First-principles data

When GeSiO4 (I-4) is calculated with r2SCAN, the separation between the STH level and the top of the valence band is 2.36 eV and the energy gain upon hole self-trapping is 1.00 eV.
When the (114) surface of Au7CdAl2 (I4/mmm) is calculated with r2SCAN, the workfunction is 4.74 eV.
When InNbO4 (P2/c) is calculated with HSE06 (on a learned potential's structures, which DFT didn't relax again where its forces were small, with any size correction from that potential's own relaxations, and in HSE06's lattice) (remark: here with no correction for the supercell's size), the HSE06 migration energy for vacancy-mediated O diffusion along the most favorable pathway is 1.19 eV.
When CsAgHfSe3 (Cmcm) is calculated with r²SCAN+rVV10, the ΔHf is -1.22 eV atom⁻¹.
When SiSeS (P21/c) (start: HSE06) is calculated with G0W0 from HSE06 (with r²SCAN's spin-orbit coupling added), the lowest direct QP gap from one-shot GW on HSE06 with spin-orbit interaction included is 4.73 eV and the smallest vertical gap relative to the band gap Eg, both from HSE06-based G₀W₀ with spin-orbit effects included is 0.05 eV.
We ran r2SCAN on Tl2PbBi (001) (P4/mmm) and found that its specific surface energy is 0.26 J m⁻².
When Sc3ZrSi8 (Pmm2) is calculated with r2SCAN, the magnetization M is 0.00 Bohr magnetons per atom.
We ran r2SCAN on NiPdTe (P21/m) (no spin) and found that its atomic volume is 16.7 Å^3/atom.
When Cu3Al20S32 (P-43m) (no spin) is calculated with r2SCAN, the atomic volume is 17.9 Å^3/atom.
We ran r²SCAN+U on neutral v(V) in CrVO4-type VPO4 and found that its vacancy-induced change in total magnetic moment is 1 μ_B.
When the (210) surface of Cd2Si2As3P (C2) is calculated with r2SCAN, the specific surface energy is 0.70 J m⁻².
We ran r²SCAN+rVV10 on Ag2InBS4 (I-4) and found that its magnetization M is 0.00 Bohr magnetons per atom.